{"formula": "NdNi2Sb2", "sg": "P4/nmm", "case": "(101) surface", "xc": "r2SCAN", "adsorption energy of whole CH4 in r2SCAN [eV]": -0.23}